First-principles data

When 1T-SnSe₂ (+3% shear deformation between [11̄00] and [112̄0]) is calculated with MACE-MPA-0+D3(BJ) (machine-learned potential), the energy relative to the unstrained cell is 2.178 meV/atom and the shear stress is 0.904 GPa.

When Y₄AsO₄Cl (space group P2/m, #10) (+0.5% strain applied along the [010] axis) is calculated with r2SCAN, the energy relative to the unstrained cell is 0.166 meV/atom and the uniaxial stress, positive in tension is 0.727 GPa.

When Li2BaTa2O7 (space group I4/mmm) (+1.5% uniaxial strain along [110]) is calculated with PET-OMat-S (machine-learned potential), the energy relative to the unstrained cell is 2.024 meV/atom and the uniaxial stress, positive in tension is 3.465 GPa.

We ran SevenNet-l3i5 (machine-learned potential) on Sc₃Ga₂AlN₆ (space group Cm, #8) (biaxial ε∥ = +0.8%, (100) plane) and found that its energy relative to the unstrained cell is 1.553 meV/atom and its mean in-plane stress, positive in tension is 2.456 GPa.

We ran PET-OMat-S (machine-learned potential) on GaAl5P3Sb3 (space group Cm) (+2% uniaxial strain along [010]) and found that its energy relative to the unstrained cell is 2.595 meV/atom and its uniaxial stress, positive in tension is 1.625 GPa.

We ran r²SCAN+rVV10 on Li₂PdO₂ (space group Immm, #71) (-2.25% [010] uniaxial strain, lateral dimensions fixed) and found that its energy relative to the unstrained cell is 3.127 meV/atom and its uniaxial stress, positive in tension is -3.817 GPa.

We ran SevenNet-l3i5 (machine-learned potential) on LiCoF4 (space group P21/c) (-1% uniaxial strain along [010]) and found that its energy relative to the unstrained cell is 0.106 meV/atom and its uniaxial stress, positive in tension is -0.298 GPa.

We ran SevenNet-0 (machine-learned potential) on RbLaAsCl (space group R3m, #160) (biaxial ε∥ = -0.5%, (0001) plane) and found that its energy relative to the unstrained cell is 0.358 meV/atom and its mean in-plane stress, positive in tension is -0.338 GPa.

When alpha-LiAlO₂ (biaxial ε∥ = +0.5%, (112̄0) plane) is calculated with PET-MAD-S 1.6 (machine-learned potential), the energy relative to the unstrained cell is 0.454 meV/atom and the mean in-plane stress, positive in tension is 1.802 GPa.

When ordered In₀.₄Ga₀.₆Sb (space group Imm2, #44) (-1.2% strain applied along the [100] axis) is calculated with r2SCAN, the energy relative to the unstrained cell is 1.105 meV/atom and the uniaxial stress, positive in tension is -0.918 GPa.

When TaNO (space group C2/m, #12) (biaxial ε∥ = +2%, (001) plane) is calculated with PBEsol, the energy relative to the unstrained cell is 15.59 meV/atom and the mean in-plane stress, positive in tension is 9.265 GPa.

When K2PtC2 (space group P-3m1) (+2% biaxial strain in the (0001) plane, other dimensions held) is calculated with PBE0 (remark: doubtful: it includes the strain energy of another functional's geometry), the energy relative to the unstrained cell is 3.713 meV/atom.

When an ultrathin sheet of ordered InSe₀.₅S₀.₅ (uniaxial strain of +4% in the sheet plane, transverse to the shortest primitive vector) is calculated with PBEsol, the energy relative to the unstrained cell is 8.433 meV/atom and the uniaxial stress, positive in tension is 2.015 N/m.

When ordered TiSi₀.₇₅Ge₀.₂₅ (space group P2/m, #10) (+1.5% strain applied along the [100] axis) is calculated with PET-MAD-S 1.6 (machine-learned potential), the energy relative to the unstrained cell is 0.706 meV/atom and the uniaxial stress, positive in tension is 1.019 GPa.

We ran r2SCAN on an ultrathin sheet of MoS₂ (isotropic in-plane strain of +1.6%) and found that its energy relative to the unstrained cell is 7.476 meV/atom and its mean in-plane stress, positive in tension is 2.661 N/m.

When Ga3AlO6 (space group Cm) (-3% biaxial strain in the (001) plane) is calculated with LDA, the energy relative to the unstrained cell is 16.87 meV/atom and the mean in-plane stress, positive in tension is -8.539 GPa.